Relaxed structures from a DFT study of these cases:
- RuO4 adsorbed on a full inhibitor layer of butanoic acid (bound by nPrCOOH → C4H7O2* + ½ H2; 6.3 per nm²) on bare Ru(0001)
- the reaction [C4H6O2]H* + RuO4 → [C4H6O2]ORuO2(OH)* at a full inhibitor layer of butanoic acid (bound by nPrCOOH → C4H7O2* + ½ H2; 6.3 per nm²) on bare Ru(0001)
- the reaction RuO4 → RuO3* + O* at a full inhibitor layer of butanoic acid (bound by nPrCOOH → C4H7O2* + ½ H2; 6.3 per nm²) on bare Ru(0001)
- the reaction RuO4 → RuO4* (between the inhibitors) at a full inhibitor layer of butanoic acid (bound by nPrCOOH → C4H7O2* + ½ H2; 6.3 per nm²) on bare Ru(0001)
- RuO4 adsorbed on a full inhibitor layer of butanoic acid (bound by nPrCOOH → C4H7O2* + ½ H2; 6.3 per nm²), less one molecule per cell, on bare Ru(0001)
- the reaction RuO4 → RuO3* + O* at a full inhibitor layer of butanoic acid (bound by nPrCOOH → C4H7O2* + ½ H2; 6.3 per nm²), less one molecule per cell, on bare Ru(0001)
- the reaction RuO4 → RuO4* (between the inhibitors) at a full inhibitor layer of butanoic acid (bound by nPrCOOH → C4H7O2* + ½ H2; 6.3 per nm²), less one molecule per cell, on bare Ru(0001)
- the reaction [C4H6O2]H* + RuO4 → [C4H6O2]ORuO2(OH)* at a full inhibitor layer of butanoic acid (bound by nPrCOOH → C4H7O2* + ½ H2; 6.3 per nm²), less one molecule per cell, on bare Ru(0001)

They can include metastable forms and reference structures, such as a clean host or a free molecule. Learned potentials proposed many of the starting structures, and made any amorphous part.

A slab (C40H70O24Ru101), relaxed in r2SCAN+rVV10 with the first 50 atoms held:
235
Lattice="13.485 0 0 -6.7425 11.6784 0 0 0 30" pbc="T T F"
Ru 0 1.557 6
Ru 2.697 1.557 6
Ru 5.394 1.557 6
Ru 8.091 1.557 6
Ru 10.788 1.557 6
Ru -1.349 3.893 6
Ru 1.348 3.893 6
Ru 4.045 3.893 6
Ru 6.742 3.893 6
Ru 9.439 3.893 6
Ru -2.697 6.229 6
Ru 0 6.229 6
Ru 2.697 6.229 6
Ru 5.394 6.229 6
Ru 8.091 6.229 6
Ru -4.046 8.564 6
Ru -1.349 8.564 6
Ru 1.348 8.564 6
Ru 4.045 8.564 6
Ru 6.742 8.564 6
Ru -5.394 10.9 6
Ru -2.697 10.9 6
Ru 0 10.9 6
Ru 2.697 10.9 6
Ru 5.394 10.9 6
Ru 1.348 0.779 8.126
Ru 4.045 0.779 8.126
Ru 6.742 0.779 8.126
Ru 9.439 0.779 8.126
Ru 12.136 0.779 8.126
Ru 0 3.114 8.126
Ru 2.697 3.114 8.126
Ru 5.394 3.114 8.126
Ru 8.091 3.114 8.126
Ru 10.788 3.114 8.126
Ru -1.349 5.45 8.126
Ru 1.348 5.45 8.126
Ru 4.045 5.45 8.126
Ru 6.742 5.45 8.126
Ru 9.439 5.45 8.126
Ru -2.697 7.786 8.126
Ru 0 7.786 8.126
Ru 2.697 7.786 8.126
Ru 5.394 7.786 8.126
Ru 8.091 7.786 8.126
Ru -4.046 10.121 8.126
Ru -1.349 10.121 8.126
Ru 1.348 10.121 8.126
Ru 4.045 10.121 8.126
Ru 6.742 10.121 8.126
Ru 0.008 1.559 10.259
Ru 2.693 1.56 10.254
Ru 5.402 1.554 10.259
Ru 8.087 1.554 10.263
Ru 10.787 1.558 10.253
Ru -1.341 3.89 10.259
Ru 1.344 3.891 10.264
Ru 4.044 3.894 10.253
Ru 6.749 3.894 10.257
Ru 9.436 3.896 10.253
Ru -2.698 6.229 10.253
Ru 0.007 6.23 10.258
Ru 2.693 6.231 10.253
Ru 5.402 6.225 10.258
Ru 8.087 6.226 10.263
Ru -4.049 8.567 10.252
Ru -1.341 8.561 10.258
Ru 1.344 8.562 10.262
Ru 4.044 8.565 10.251
Ru 6.75 8.566 10.256
Ru -5.398 10.899 10.264
Ru -2.698 10.901 10.253
Ru 0.007 10.902 10.257
Ru 2.693 10.903 10.253
Ru 5.402 10.898 10.258
Ru 1.35 0.765 12.312
Ru 4.042 0.775 12.262
Ru 6.751 0.795 12.32
Ru 9.464 0.765 12.297
Ru 12.109 0.797 12.288
Ru 0.01 3.132 12.32
Ru 2.721 3.102 12.296
Ru 5.367 3.13 12.289
Ru 8.091 3.096 12.304
Ru 10.784 3.111 12.262
Ru 1.349 5.433 12.308
Ru 4.043 5.448 12.261
Ru 9.465 5.437 12.298
Ru -1.374 5.468 12.288
Ru 6.751 5.466 12.318
Ru -2.701 7.783 12.261
Ru 0.009 7.802 12.318
Ru 2.721 7.773 12.293
Ru 5.368 7.804 12.285
Ru 8.091 7.768 12.303
Ru -4.023 10.109 12.295
Ru -1.376 10.138 12.288
Ru 1.348 10.104 12.304
Ru 4.042 10.119 12.26
Ru 6.753 10.142 12.317
O 5.163 7.949 14.35
O 1.275 0.605 14.377
O 9.682 0.641 14.372
O 11.903 0.938 14.356
O 6.829 1.017 14.39
O 8.022 2.921 14.353
O 2.936 2.982 14.366
O 5.158 3.258 14.355
O 0.088 3.352 14.386
O 1.282 5.257 14.362
O 9.69 5.312 14.376
O -1.573 5.603 14.356
O 6.83 5.686 14.387
O 8.023 7.591 14.355
O 2.94 7.661 14.364
O 0.082 8.025 14.387
O 1.274 9.93 14.356
O -3.81 9.98 14.366
O -1.588 10.269 14.356
O 6.828 10.375 14.375
C 10.791 0.824 14.948
C 4.043 3.164 14.947
C -2.684 5.493 14.95
C 4.049 7.843 14.939
C -2.702 10.161 14.945
C 7.4 1.997 14.953
C 0.662 4.327 14.957
C 7.404 6.663 14.952
C 0.652 9.004 14.952
C -6.088 11.348 14.958
H 4.995 5.273 16.119
H 4.916 0.619 16.189
H 3.172 0.651 16.236
H 11.633 2.963 16.185
H 3.257 5.376 16.192
H -1.863 7.651 16.189
H 4.838 10.013 16.193
H 9.894 2.954 16.317
H -3.603 7.618 16.27
H 3.101 9.957 16.297
C 10.793 1.017 16.431
C 4.041 3.395 16.423
C -2.682 5.695 16.432
C 4.048 8.043 16.418
C -2.71 10.371 16.424
C 7.366 2.07 16.457
C 0.621 4.379 16.461
C 7.372 6.729 16.457
C 0.612 9.071 16.456
C -6.134 11.341 16.462
H 6.594 4.052 16.585
H -0.069 6.399 16.561
H 6.613 8.718 16.569
H -0.162 11.056 16.59
C 4.049 0.195 16.703
H -0.089 1.674 16.742
C 10.801 2.514 16.734
H 8.312 3.976 16.656
C 4.122 4.904 16.664
C -2.703 7.195 16.719
H 8.328 8.626 16.677
C 4.011 9.536 16.725
H 1.555 10.979 16.683
H 6.487 1.535 16.816
H 8.22 1.494 16.824
H 1.453 3.779 16.835
H -0.272 3.851 16.797
H 1.634 6.234 16.799
H 6.496 6.191 16.816
H 8.227 6.153 16.82
H 4.949 7.605 16.838
H -0.268 8.532 16.806
H 1.463 8.491 16.824
H -5.288 10.735 16.792
H 6.472 10.768 16.755
H 9.912 0.546 16.864
H 11.675 0.548 16.859
H 4.909 2.914 16.868
H 3.15 2.97 16.877
H -1.791 5.247 16.864
H 9.93 5.212 16.87
H 3.188 7.544 16.861
H -3.593 9.908 16.86
H -1.832 9.908 16.867
C 7.412 3.479 17.018
C 7.417 8.136 17.019
C 0.651 10.477 17.027
H 1.596 1.472 17.111
C 0.678 5.776 17.055
C 0.624 0.988 17.202
C 4.2 5.234 18.148
C 4.096 0.469 18.196
C 10.915 2.775 18.23
C -2.638 7.474 18.215
C 4.095 9.781 18.226
H 4.512 6.261 18.331
H 4.138 1.534 18.415
C 7.352 3.486 18.537
H 10.664 3.804 18.489
C 7.331 8.147 18.537
H -2.924 8.498 18.459
C 0.574 10.469 18.546
H 3.822 10.802 18.497
H 11.925 2.577 18.588
H 3.233 5.096 18.628
C 0.483 5.754 18.564
H -1.634 7.306 18.603
H 5.102 9.595 18.598
H 4.967 0 18.655
H 3.207 0.074 18.696
C 0.304 0.743 18.672
H 4.909 4.581 18.659
H 12.797 0.299 18.795
H 10.239 2.124 18.791
H -0.506 5.371 18.832
H -3.31 6.808 18.763
H 3.423 9.108 18.765
H 6.449 2.996 18.91
H 7.357 4.505 18.934
H 6.393 7.708 18.888
H 7.392 9.162 18.935
H -0.346 9.991 18.895
H 8.204 2.959 18.97
H 0.583 6.752 18.998
H 8.141 7.569 18.984
H 1.406 9.916 18.982
H 0.595 11.482 18.956
H 1.023 0.05 19.118
H 1.21 5.103 19.051
O 2.263 2.974 19.222
H 0.344 1.66 19.257
O 4.541 2.681 20.782
Ru 2.862 2.962 20.827
O 2.539 4.475 21.528
O 2.08 1.722 21.682

A slab (C40H70O24Ru101), relaxed in r2SCAN+rVV10 with the first 50 atoms held:
235
Lattice="13.485 0 0 -6.7425 11.6784 0 0 0 30" pbc="T T F"
Ru 0 1.557 6
Ru 2.697 1.557 6
Ru 5.394 1.557 6
Ru 8.091 1.557 6
Ru 10.788 1.557 6
Ru -1.349 3.893 6
Ru 1.348 3.893 6
Ru 4.045 3.893 6
Ru 6.742 3.893 6
Ru 9.439 3.893 6
Ru -2.697 6.229 6
Ru 0 6.229 6
Ru 2.697 6.229 6
Ru 5.394 6.229 6
Ru 8.091 6.229 6
Ru -4.046 8.564 6
Ru -1.349 8.564 6
Ru 1.348 8.564 6
Ru 4.045 8.564 6
Ru 6.742 8.564 6
Ru -5.394 10.9 6
Ru -2.697 10.9 6
Ru 0 10.9 6
Ru 2.697 10.9 6
Ru 5.394 10.9 6
Ru 1.348 0.779 8.126
Ru 4.045 0.779 8.126
Ru 6.742 0.779 8.126
Ru 9.439 0.779 8.126
Ru 12.136 0.779 8.126
Ru 0 3.114 8.126
Ru 2.697 3.114 8.126
Ru 5.394 3.114 8.126
Ru 8.091 3.114 8.126
Ru 10.788 3.114 8.126
Ru -1.349 5.45 8.126
Ru 1.348 5.45 8.126
Ru 4.045 5.45 8.126
Ru 6.742 5.45 8.126
Ru 9.439 5.45 8.126
Ru -2.697 7.786 8.126
Ru 0 7.786 8.126
Ru 2.697 7.786 8.126
Ru 5.394 7.786 8.126
Ru 8.091 7.786 8.126
Ru -4.046 10.121 8.126
Ru -1.349 10.121 8.126
Ru 1.348 10.121 8.126
Ru 4.045 10.121 8.126
Ru 6.742 10.121 8.126
Ru -0.006 1.558 10.237
Ru 2.699 1.568 10.242
Ru 10.79 1.565 10.248
Ru 4.051 3.895 10.242
Ru 5.405 6.231 10.242
Ru 4.037 8.553 10.24
Ru -5.396 10.903 10.24
Ru -2.706 10.895 10.245
Ru -0.006 10.903 10.246
Ru 2.686 10.901 10.232
Ru 5.395 10.885 10.247
Ru 5.402 1.559 10.252
Ru 8.087 1.56 10.256
Ru -1.354 3.896 10.261
Ru 1.348 3.888 10.251
Ru 6.748 3.893 10.258
Ru 9.443 3.893 10.269
Ru -2.7 6.237 10.265
Ru -0.002 6.229 10.258
Ru 2.689 6.23 10.25
Ru 8.092 6.228 10.264
Ru -4.044 8.565 10.262
Ru -1.347 8.558 10.268
Ru 1.348 8.561 10.264
Ru 6.756 8.571 10.251
Ru 4.052 0.778 12.248
Ru 12.151 0.735 12.285
Ru 1.398 0.807 12.273
Ru 6.747 0.784 12.297
Ru 9.463 0.783 12.272
Ru 0.006 3.111 12.28
Ru 2.737 3.125 12.287
Ru 5.374 3.122 12.297
Ru 8.074 3.098 12.314
Ru 10.805 3.062 12.327
Ru 1.325 5.416 12.297
Ru 9.472 5.443 12.303
Ru -1.375 5.469 12.308
Ru 4.05 5.474 12.254
Ru 6.762 5.462 12.305
Ru 2.709 7.739 12.319
Ru -2.694 7.829 12.322
Ru 0.025 7.789 12.316
Ru 5.413 7.795 12.32
Ru 8.103 7.766 12.317
Ru -4.101 10.148 12.298
Ru -1.389 10.135 12.281
Ru 1.314 10.112 12.293
Ru 3.957 10.116 12.291
Ru 6.74 10.205 12.357
O 6.135 11.377 13.936
O 5.485 8.008 14.238
O 3.804 10.113 14.194
O 1.759 0.763 14.349
O 9.665 0.829 14.297
O 6.837 0.903 14.347
O 0.129 3.198 14.306
O 1.193 5.179 14.349
O 9.69 5.395 14.349
O 4.06 5.588 14.253
O 1.237 9.938 14.336
O -1.615 10.125 14.327
O 7.917 2.881 14.37
O 2.948 3.085 14.357
O 5.177 3.057 14.38
O -1.563 5.486 14.382
O 6.894 5.607 14.352
O 2.914 7.497 14.431
O 8.047 7.54 14.374
O 0.206 7.945 14.379
O -2.627 8.118 14.388
O -4.418 10.28 14.379
O 10.893 2.689 14.453
Ru 5.495 9.768 14.763
C 10.405 1.632 14.94
C 7.376 1.886 14.932
C 4.054 2.93 14.944
C 0.643 4.185 14.901
C -2.684 5.359 14.949
C 3.59 6.554 14.921
C 7.464 6.569 14.94
C 0.811 8.914 14.931
C -2.173 9.162 14.932
C -4.782 11.353 14.949
H 11.7 0.598 16.179
C 10.743 1.11 16.317
H -0.028 0.786 16.445
H 3.141 1.745 16.379
C 7.416 1.845 16.436
C 4.013 2.396 16.362
C 0.629 4.135 16.396
C -2.733 4.991 16.406
H 4.627 5.616 16.443
C 3.848 6.375 16.394
C 7.465 6.522 16.448
C 1.05 8.809 16.411
C -2.29 9.276 16.423
O 5.731 10.117 16.43
C -4.981 11.3 16.441
H 10.041 0.298 16.494
H 4.892 1.766 16.477
H 9.862 4.371 16.482
H 1.659 7.915 16.532
H 6.482 3.754 16.618
H -1.884 4.339 16.583
H -2.125 11.404 16.572
H 8.359 1.369 16.714
H -0.153 3.441 16.704
H 1.571 3.664 16.685
H 8.197 3.79 16.737
H 8.204 5.768 16.723
H -0.401 5.978 16.655
H 1.293 6.125 16.68
H 8.736 8.189 16.716
H -3.354 9.214 16.654
H 2.767 10.045 16.669
H -5.39 10.318 16.671
H 6.634 1.173 16.791
H 2.952 5.889 16.781
H 6.504 6.122 16.774
H 7.056 8.589 16.76
H -0.632 10.581 16.809
H 1.272 10.917 16.771
H 1.37 1.67 16.95
H -1.852 8.375 16.853
H 0.107 8.575 16.907
H -3.995 11.336 16.91
C 0.882 0.702 17.036
C 0.492 5.494 17.042
C -1.692 10.522 17.044
C 7.326 3.223 17.06
C 7.775 7.85 17.1
H 5.208 7.886 17.073
H 3.555 8.385 17.132
C 1.751 9.982 17.065
H -3.532 6.806 17.272
C 4.206 7.533 17.3
H 3.162 4.085 17.424
C 10.824 2 17.55
H 10.053 2.768 17.525
C -2.794 6.045 17.508
H 11.783 2.521 17.581
C 3.932 3.334 17.57
H -1.841 6.562 17.601
H 4.864 3.884 17.688
C 0.572 0.39 18.492
C 7.242 3.186 18.576
C 0.502 5.426 18.559
C 7.764 7.826 18.62
C 1.751 9.814 18.579
C -1.912 10.538 18.55
H 6.702 11.167 18.563
H 11.275 0.29 18.815
C 10.639 1.177 18.817
H 2.612 2.153 18.82
C 3.624 2.558 18.844
H 9.349 4.966 18.835
C 10.36 5.379 18.841
C 4.136 7.088 18.757
H -2.974 10.618 18.799
H 9.604 0.841 18.897
H 6.408 2.566 18.915
H -0.304 4.792 18.935
H 1.441 5.004 18.928
H 4.806 6.242 18.941
H 2.069 8.808 18.859
H 0.035 1.208 18.977
H 4.309 1.718 18.978
H 8.154 2.771 19.015
H 7.099 4.187 18.993
H -2.441 4.554 19.05
H 0.383 6.416 19.009
H 3.126 6.763 19.022
H 8.488 7.122 19.029
H 6.78 7.544 18.999
H 7.997 8.816 19.022
H -1.544 9.614 19.007
H 0.748 9.96 18.986
H -1.391 11.37 19.028
H 1.49 0.215 19.061
H 2.42 10.515 19.075
H 4.42 7.894 19.437
H 10.868 1.761 19.712
H 3.707 3.201 19.723
H -3.055 6.087 19.669

A slab (C40H70O24Ru101), relaxed in r2SCAN+rVV10 with the first 50 atoms held:
235
Lattice="13.485 0 0 -6.7425 11.6784 0 0 0 30" pbc="T T F"
Ru 0 1.557 6
Ru 2.697 1.557 6
Ru 5.394 1.557 6
Ru 8.091 1.557 6
Ru 10.788 1.557 6
Ru -1.349 3.893 6
Ru 1.348 3.893 6
Ru 4.045 3.893 6
Ru 6.742 3.893 6
Ru 9.439 3.893 6
Ru -2.697 6.229 6
Ru 0 6.229 6
Ru 2.697 6.229 6
Ru 5.394 6.229 6
Ru 8.091 6.229 6
Ru -4.046 8.564 6
Ru -1.349 8.564 6
Ru 1.348 8.564 6
Ru 4.045 8.564 6
Ru 6.742 8.564 6
Ru -5.394 10.9 6
Ru -2.697 10.9 6
Ru 0 10.9 6
Ru 2.697 10.9 6
Ru 5.394 10.9 6
Ru 1.348 0.779 8.126
Ru 4.045 0.779 8.126
Ru 6.742 0.779 8.126
Ru 9.439 0.779 8.126
Ru 12.136 0.779 8.126
Ru 0 3.114 8.126
Ru 2.697 3.114 8.126
Ru 5.394 3.114 8.126
Ru 8.091 3.114 8.126
Ru 10.788 3.114 8.126
Ru -1.349 5.45 8.126
Ru 1.348 5.45 8.126
Ru 4.045 5.45 8.126
Ru 6.742 5.45 8.126
Ru 9.439 5.45 8.126
Ru -2.697 7.786 8.126
Ru 0 7.786 8.126
Ru 2.697 7.786 8.126
Ru 5.394 7.786 8.126
Ru 8.091 7.786 8.126
Ru -4.046 10.121 8.126
Ru -1.349 10.121 8.126
Ru 1.348 10.121 8.126
Ru 4.045 10.121 8.126
Ru 6.742 10.121 8.126
Ru -0.008 1.57 10.213
Ru 2.712 1.564 10.245
Ru 10.77 1.565 10.23
Ru 2.699 6.228 10.248
Ru 5.404 6.221 10.248
Ru 4.048 8.566 10.236
Ru -5.392 10.899 10.218
Ru 2.689 10.896 10.237
Ru 5.391 10.887 10.246
Ru 5.392 1.554 10.265
Ru 8.08 1.558 10.257
Ru -1.356 3.894 10.258
Ru 1.356 3.886 10.256
Ru 4.049 3.888 10.256
Ru 6.746 3.888 10.266
Ru 9.439 3.893 10.269
Ru -2.701 6.232 10.263
Ru 0.001 6.228 10.256
Ru 8.091 6.224 10.271
Ru -4.054 8.559 10.257
Ru -1.345 8.555 10.267
Ru 1.346 8.563 10.254
Ru 6.757 8.576 10.257
Ru -2.691 10.899 10.257
Ru -0.005 10.9 10.252
Ru 1.275 0.787 12.246
Ru 12.188 0.781 12.249
Ru 3.992 0.741 12.317
Ru 6.74 0.776 12.3
Ru 9.463 0.773 12.269
Ru 10.805 3.05 12.317
Ru 0.012 3.134 12.286
Ru 2.724 3.105 12.315
Ru 5.364 3.115 12.316
Ru 8.075 3.087 12.32
Ru 1.337 5.422 12.288
Ru 9.476 5.437 12.311
Ru -1.373 5.465 12.302
Ru 4.038 5.466 12.277
Ru 6.766 5.45 12.318
Ru -2.693 7.818 12.31
Ru 0.038 7.789 12.315
Ru 2.724 7.757 12.292
Ru 5.436 7.769 12.285
Ru 8.107 7.761 12.333
Ru -4.075 10.128 12.268
Ru -1.366 10.111 12.298
Ru 1.341 10.103 12.291
Ru 3.993 10.135 12.305
Ru 6.75 10.188 12.442
O -0.037 0.162 13.685
O 5.466 7.792 14.234
O 4.095 10.222 14.238
O 9.682 0.802 14.298
O 6.84 0.89 14.342
O 0.168 3.227 14.33
O 1.209 5.217 14.324
O 4.001 5.627 14.302
O 1.335 9.911 14.327
O -4.315 10.336 14.297
O 3.58 0.57 14.39
O 10.946 2.638 14.423
O 7.935 2.859 14.38
O 2.951 3.124 14.402
O 5.182 3.114 14.39
O 9.711 5.355 14.363
O -1.544 5.462 14.369
O 6.945 5.581 14.363
O 8.069 7.531 14.418
O 2.918 7.585 14.357
O 0.267 7.935 14.384
O -2.599 8.041 14.367
O -1.509 10.005 14.358
Ru 5.717 9.54 14.626
C 10.484 1.567 14.909
C 7.398 1.857 14.933
C 0.686 4.225 14.905
C -2.656 5.301 14.947
C 3.598 6.668 14.898
C 0.882 8.9 14.929
C -2.107 9.054 14.937
C -3.933 11.384 14.898
C 4.07 3.033 14.983
C 7.5 6.542 14.968
H 0.339 0.598 15.833
O 6.619 10.089 15.945
H 11.977 0.681 16.056
H 1.482 1.862 16.097
C 10.949 1.012 16.237
C -4.441 11.557 16.299
H 10.37 0.102 16.379
C 7.469 1.765 16.433
C 0.716 4.234 16.406
H 9.969 4.182 16.44
C -2.661 4.851 16.384
H 1.284 6.257 16.448
C 3.878 6.683 16.374
C 1.092 8.839 16.419
C -2.301 9.138 16.425
C 1.173 0.887 16.462
C 4.076 2.665 16.458
H -1.778 4.232 16.495
H 4.632 5.918 16.526
C 7.484 6.438 16.475
H 4.914 1.981 16.596
H 3.172 2.089 16.602
H -0.392 6.042 16.603
H 1.831 8.06 16.589
H -3.382 9.104 16.562
H -4.799 10.589 16.644
H 0.998 10.953 16.558
H -1.941 11.249 16.588
H 8.393 1.229 16.669
H 6.636 3.703 16.699
H 1.687 3.827 16.698
H 8.163 5.612 16.704
H 3.75 8.82 16.693
H 6.657 1.118 16.774
H -0.029 3.533 16.782
H 8.351 3.649 16.846
H 6.495 6.073 16.761
H 2.588 10.323 16.753
H 3.12 0.198 16.936
H 2.975 6.311 16.862
H -1.929 8.206 16.856
H 5.353 8.154 16.861
H 0.176 8.467 16.88
C 0.554 5.636 16.951
H 8.866 7.971 16.98
H 7.234 8.507 17.026
C 1.549 10.148 17.035
C 7.447 3.111 17.122
C 4.303 7.961 17.072
C -1.72 10.34 17.144
H -0.643 10.282 17.138
C 7.867 7.663 17.28
H 3.363 4.487 17.363
H -3.556 6.529 17.409
C 10.903 1.851 17.51
H 10.01 2.474 17.531
H 11.75 2.535 17.539
C 4.097 3.715 17.568
H 5.063 4.216 17.625
C -2.741 5.829 17.552
H -1.834 6.426 17.622
C 0.791 0.905 17.933
H 0.085 1.698 18.18
H -6.405 11.627 18.206
C 0.695 5.723 18.46
H 1.672 1.035 18.567
C 7.338 2.992 18.632
C 4.118 7.812 18.577
C 1.386 10.186 18.552
C -2.207 10.413 18.585
H -3.294 10.508 18.644
H 11.723 0.239 18.716
C 10.909 0.963 18.748
H 9.977 0.403 18.82
H 1.685 5.393 18.788
H 0.556 6.749 18.816
C 7.811 7.411 18.78
H 3.063 7.684 18.832
H 6.459 2.412 18.919
C 3.756 3.083 18.914
H 9.612 4.534 18.884
C -2.924 5.073 18.865
H 4.643 6.925 18.942
H 0.448 9.722 18.864
H 1.371 11.212 18.926
H 2.693 2.84 18.965
H -2.131 4.337 19.012
H -0.039 5.096 18.971
H 4.311 2.156 19.081
H 8.212 2.485 19.054
H 7.258 3.972 19.109
H 8.427 6.56 19.077
H 6.79 7.2 19.103
H 4.501 8.677 19.122
H -1.933 9.506 19.133
H 2.193 9.662 19.063
H -1.765 11.261 19.114
H 8.157 8.284 19.338
H 11.017 1.555 19.66
H 3.983 3.762 19.739
H -2.907 5.756 19.717

A slab (C40H70O24Ru101), relaxed in r2SCAN+rVV10 with the first 50 atoms held:
235
Lattice="13.485 0 0 -6.7425 11.6784 0 0 0 30" pbc="T T F"
Ru 0 1.557 6
Ru 2.697 1.557 6
Ru 5.394 1.557 6
Ru 8.091 1.557 6
Ru 10.788 1.557 6
Ru -1.349 3.893 6
Ru 1.348 3.893 6
Ru 4.045 3.893 6
Ru 6.742 3.893 6
Ru 9.439 3.893 6
Ru -2.697 6.229 6
Ru 0 6.229 6
Ru 2.697 6.229 6
Ru 5.394 6.229 6
Ru 8.091 6.229 6
Ru -4.046 8.564 6
Ru -1.349 8.564 6
Ru 1.348 8.564 6
Ru 4.045 8.564 6
Ru 6.742 8.564 6
Ru -5.394 10.9 6
Ru -2.697 10.9 6
Ru 0 10.9 6
Ru 2.697 10.9 6
Ru 5.394 10.9 6
Ru 1.348 0.779 8.126
Ru 4.045 0.779 8.126
Ru 6.742 0.779 8.126
Ru 9.439 0.779 8.126
Ru 12.136 0.779 8.126
Ru 0 3.114 8.126
Ru 2.697 3.114 8.126
Ru 5.394 3.114 8.126
Ru 8.091 3.114 8.126
Ru 10.788 3.114 8.126
Ru -1.349 5.45 8.126
Ru 1.348 5.45 8.126
Ru 4.045 5.45 8.126
Ru 6.742 5.45 8.126
Ru 9.439 5.45 8.126
Ru -2.697 7.786 8.126
Ru 0 7.786 8.126
Ru 2.697 7.786 8.126
Ru 5.394 7.786 8.126
Ru 8.091 7.786 8.126
Ru -4.046 10.121 8.126
Ru -1.349 10.121 8.126
Ru 1.348 10.121 8.126
Ru 4.045 10.121 8.126
Ru 6.742 10.121 8.126
Ru 0.007 1.558 10.257
Ru 2.693 1.56 10.253
Ru 5.401 1.555 10.258
Ru 8.086 1.554 10.263
Ru 10.787 1.558 10.253
Ru -1.341 3.89 10.257
Ru 1.344 3.89 10.263
Ru 4.044 3.894 10.253
Ru 6.749 3.894 10.257
Ru 9.436 3.896 10.252
Ru -2.699 6.23 10.251
Ru 0.008 6.23 10.257
Ru 2.693 6.232 10.253
Ru 5.401 6.226 10.258
Ru 8.086 6.225 10.262
Ru -4.049 8.568 10.252
Ru -1.341 8.562 10.258
Ru 1.344 8.562 10.263
Ru 4.044 8.565 10.253
Ru 6.749 8.566 10.257
Ru -5.398 10.897 10.263
Ru -2.699 10.901 10.253
Ru 0.007 10.901 10.258
Ru 2.693 10.903 10.253
Ru 5.401 10.898 10.258
Ru 1.349 0.761 12.304
Ru 4.042 0.776 12.261
Ru 6.75 0.795 12.32
Ru 9.463 0.765 12.297
Ru 12.109 0.796 12.29
Ru 0.007 3.131 12.319
Ru 2.721 3.101 12.296
Ru 5.367 3.132 12.289
Ru 8.092 3.096 12.303
Ru 10.785 3.112 12.26
Ru 1.35 5.433 12.305
Ru 4.042 5.448 12.26
Ru 9.464 5.436 12.294
Ru -1.375 5.468 12.285
Ru 6.749 5.465 12.318
Ru -2.701 7.783 12.259
Ru 0.007 7.802 12.318
Ru 2.721 7.773 12.296
Ru 5.367 7.803 12.289
Ru 8.092 7.767 12.301
Ru -4.022 10.108 12.297
Ru -1.376 10.139 12.29
Ru 1.349 10.104 12.303
Ru 4.042 10.119 12.26
Ru 6.75 10.138 12.318
O 1.278 0.587 14.358
O 9.68 0.638 14.374
O 11.901 0.934 14.365
O 6.826 1.02 14.394
O 8.024 2.922 14.357
O 2.94 2.975 14.373
O 5.162 3.268 14.364
O 0.081 3.357 14.39
O 1.278 5.261 14.363
O 9.685 5.311 14.371
O -1.578 5.61 14.355
O 6.821 5.689 14.392
O 8.024 7.588 14.351
O 2.937 7.651 14.373
O 5.16 7.941 14.363
O 0.078 8.029 14.39
O 1.278 9.931 14.358
O -3.806 9.983 14.377
O -1.584 10.278 14.367
O 6.822 10.363 14.39
C -2.69 5.495 14.944
C 10.787 0.82 14.952
C 7.398 2 14.953
C 4.048 3.155 14.951
C 0.651 4.336 14.955
C 7.394 6.669 14.951
C 4.046 7.83 14.951
C 0.651 9.008 14.951
C -2.698 10.165 14.954
C -6.092 11.343 14.952
H 4.863 0.638 16.215
H 11.613 2.969 16.209
H 4.867 5.309 16.238
H -1.925 7.663 16.151
H 4.866 9.978 16.209
H 3.124 0.611 16.303
H 9.873 2.952 16.277
H 3.126 5.279 16.252
H 3.128 9.956 16.307
C 10.776 1.019 16.436
C 4.034 3.353 16.434
C -2.693 5.682 16.427
H -3.66 7.593 16.356
C 4.035 8.024 16.435
C -2.707 10.361 16.439
C 7.352 2.083 16.458
H 6.594 4.076 16.528
C 0.605 4.399 16.46
C 7.352 6.758 16.454
C 0.606 9.077 16.456
C -6.136 11.417 16.457
H -0.155 1.729 16.573
H -0.117 6.405 16.57
H 6.567 8.74 16.57
H 8.283 8.674 16.584
H -0.15 11.071 16.587
C 4.023 0.179 16.743
H 1.561 1.637 16.68
C 10.765 2.517 16.731
H 8.306 3.985 16.683
C 4.007 4.85 16.732
C -2.722 7.179 16.722
C 4.029 9.52 16.74
H 1.565 10.973 16.698
H 6.469 1.548 16.809
H 8.203 1.512 16.84
H 1.45 3.813 16.831
H -0.281 3.863 16.802
H 6.467 6.231 16.814
H 8.2 6.186 16.84
H 1.59 6.274 16.77
H -0.279 8.543 16.799
H 1.451 8.493 16.829
H -5.287 10.839 16.832
H 6.467 10.881 16.807
H 9.894 0.542 16.861
H 11.656 0.56 16.879
H 3.154 2.869 16.856
H 4.916 2.899 16.88
H -1.805 5.231 16.86
H 9.921 5.196 16.858
H 3.151 7.548 16.856
H 4.913 7.559 16.877
H -3.588 9.882 16.865
H -1.824 9.904 16.878
C 0.649 1.146 17.02
C 7.386 3.499 17.004
C 0.651 5.797 17.049
C 7.4 8.178 16.989
C 0.651 10.481 17.03
C 4.096 0.435 18.242
C 10.824 2.788 18.227
C 4.015 5.111 18.231
C -2.526 7.467 18.208
C 4.114 9.771 18.239
C 0.563 1.146 18.538
H 3.844 1.464 18.499
C 7.26 3.525 18.52
H 10.641 3.837 18.467
H 3.762 6.143 18.476
H -1.459 7.454 18.458
C 7.4 8.208 18.508
H -2.921 8.457 18.47
C 0.562 10.466 18.549
H 3.889 10.806 18.5
H 5.096 0.231 18.626
H 11.8 2.524 18.636
C 0.485 5.765 18.561
H 5.11 9.539 18.619
H 3.29 4.47 18.739
H 4.992 4.897 18.663
H 10.081 2.189 18.761
H 3.408 9.136 18.78
H -3.336 11.461 18.783
H -0.37 0.692 18.884
H 0.61 2.158 18.947
H 6.332 3.051 18.854
H 7.258 4.549 18.903
H -0.495 5.375 18.854
H 6.498 7.744 18.917
H 8.251 7.658 18.913
H 7.45 9.229 18.896
H -0.377 10.019 18.891
H 1.379 0.573 18.983
H 8.08 2.988 19
H 1.232 5.123 19.029
O -3.197 6.476 18.975
H 0.588 6.757 19.007
H 1.372 9.881 18.987
H 0.621 11.473 18.968
H 9.148 4.938 19.964
Ru -3 6.669 20.847
O 9.339 5.172 20.887
O -1.419 6.273 21.289
O -3.794 8.091 21.297
